When TaSn3S5Te3 (Pm) is calculated with HSE06, the density of states N(E) averaged over approximately EF ± 0.4 eV is 0.169 states/eV per atom.